Computed values

NpCeSr2S6 (P2_1/c) by r²SCAN+rVV10 -> formation energy per atom -2.1 eV atom⁻¹
NiCs2Br5 (I4mm) by r²SCAN+U+rVV10 -> formation energy per atom -1.2 eV atom⁻¹
PdRh3Ge2 (Pmc2_1) by r²SCAN -> formation energy per atom -0.5 eV atom⁻¹
Zn8RhCa3 (R3m) by r²SCAN -> formation energy per atom -0.3 eV atom⁻¹
Co2Ni3Ir (Cmmm) by r²SCAN -> formation energy per atom 0.0 eV atom⁻¹
K5HF4 (R-3m) by r²SCAN -> formation energy per atom -2.4 eV atom⁻¹
MnTi5Sb2 (I4/mcm) by r²SCAN -> formation energy per atom -0.4 eV atom⁻¹
CaCuZn3 (Cmcm) by r²SCAN -> formation energy per atom -0.2 eV atom⁻¹